{"formula": "non-crystalline In-Zn oxide of metal composition In:Zn = 1:2", "case": "In atom (bonded to 5 O; to 6 O without the defect; 2.48 Å from the defect) at an O vacancy holding one H (charge -1; as H on metal; the missing O was bonded to 2 In and 2 Zn; nearest metals Zn at 1.9 Å, In at 2.1 Å, Zn at 2.4 Å, In at 2.5 Å and Zn at 2.9 Å)", "xc": "LAK on r2SCAN geometries", "remark": "such values missed their lab check, which had only other elements; a learned potential made the glass; it may ionize in a larger cell; metals trap two of the electrons, and in HSE06 such forms are almost never as stable as charge +1; includes a lasting rearrangement of the glass", "¹¹⁵In NMR quadrupolar coupling parameter C_Q [MHz]": 263}
{"formula": "hydroxylated monoclinic HfO2(-111), with 2.3 terminal OH and 2.3 bridging OH per nm²", "case": "reaction O-H* + Ge2H6 → O-GeH3* + GeH4 (first ligand exchange; GeH3 = germyl), simulation cell of area 1.31 nm²", "xc": "rev-vdW-DF2//r2SCAN+rVV10", "remark": "not checked against measurements", "E(pre-reaction complex) − E(surface) − E(gas-phase reactant) [eV]": -0.60, "E(separated products) − E(separated reactants) [eV]": -0.04, "net energy change for adsorption plus surface reaction, starting from separated reactants and excluding product desorption [eV]": -0.36, "energy change on desorption of the product molecule (adsorbed → gas) [eV]": 0.32}